Simulation summary

* sodium aluminum hexafluoride (P2$_1$/c): hybrid DFT (HSE06) computed minimum direct band gap 9.43 eV, computed band gap with SOC 9.35 eV
* boussingaultite ((NH$_4$)$_2$Mg(SO$_4$)$_2$·6H$_2$O): hybrid DFT (HSE06) computed minimum direct band gap 7.29 eV, computed band gap with SOC 7.28 eV